Crystal & Symmetry & Case & Theory & Remark & Surface energy [J/m^2] \\
\hline
tetragonal TiTaWAl & P4mm & (110) face, film thickness 6.9 Å & MS-PBEl & doubtful: it includes the strain energy of another functional's geometry & 2.43 \\
trigonal InAl$_{3}$N$_{2}$As$_{2}$ & P3m1 & (11$\bar{2}$0) face, film thickness 5.5 Å & r²SCAN & doubtful: it includes the strain energy of another functional's geometry & 0.69 \\
trigonal NaCu$_{4}$S$_{4}$ & P$\bar{3}$m1 & (11$\bar{2}$0) face, film thickness 3.8 Å & GGA-PBEsol & - & 0.45 \\
SrNiSiN & P4/nmm & (100) surface, 5.6 Å film & HSE & doubtful: it includes the strain energy of another functional's geometry & 1.35 \\
rhombohedral NiCuAl$_{3}$ & R3m & (11$\bar{2}$0) face, film thickness 5.5 Å & r2SCAN+rVV10 & - & 1.62 \\
rhombohedral Sc$_{4}$Pd$_{2}$CuIn & R$\bar{3}$m & (10$\bar{1}$0) face, film thickness 5.4 Å & GGA-PBEsol & - & 1.45 \\
orthorhombic La$_{2}$Rh$_{2}$Ga & Cmce & (110) face, film thickness 10.1 Å & r²SCAN & - & 1.12 \\
rhombohedral Sc$_{4}$CoPd$_{2}$Zn & R$\bar{3}$m & (10$\bar{1}$0) face, film thickness 4.0 Å & r²SCAN & - & 1.51 \\